Simulation summary

Ru deposition reaction Ru(CH2CHCHCH2)(CO)3(g) + 3/4 CH3CH2OH(g) → Ru(s) + 1/4 CH2CHCHCH2(g) + 3/4 CH3CHO(g) + 3 CH2CO(g) by RPBE//rev-vdW-DF2 (remark: this method missed its lab check, putting depositions too far uphill) -> ΔE_elec of reaction 2.92 eV, free energy of reaction, ΔGr, at 200 °C and a partial pressure of 1 bar for each gas 0.86 eV, free energy of reaction, ΔGr, at 300 °C and a partial pressure of 1 bar for each gas 0.48 eV, free energy of reaction, ΔGr, at 400 °C and a partial pressure of 1 bar for each gas 0.12 eV
reaction Mo(C6H6)(CO)3(g) + 3/2 (CH3)2NNH2(g) → Mo(s) + C6H6(g) + 3/2 HN(CH3)2(g) + 3/2 CO2(g) + 3/2 HCN(g) by optB88-vdW//rev-vdW-DF2 (remark: this method missed its lab check, putting depositions too far uphill) -> ΔE_elec of reaction -0.41 eV, free energy of reaction, ΔGr, at 200 °C and a partial pressure of 1 bar for each gas -2.61 eV, free energy of reaction, ΔGr, at 300 °C and a partial pressure of 1 bar for each gas -3.04 eV, free energy of reaction, ΔGr, at 400 °C and a partial pressure of 1 bar for each gas -3.46 eV
reaction Rh(acac)(cod)(g) + 11/4 chd(g) → Rh(s) + 55/12 C6H6(g) + 2 CO(g) + 27/4 H2(g), acac: acetylacetonate, chd: 1,3-cyclohexadiene, cod: 1,5-cyclooctadiene by RPBE//rev-vdW-DF2 (remark: this method missed its lab check, putting depositions too far uphill) -> ΔE_elec of reaction 1.88 eV, free energy of reaction, ΔGr, at 200 °C and a partial pressure of 1 bar for each gas -5.75 eV, free energy of reaction, ΔGr, at 300 °C and a partial pressure of 1 bar for each gas -7.02 eV, free energy of reaction, ΔGr, at 400 °C and a partial pressure of 1 bar for each gas -8.29 eV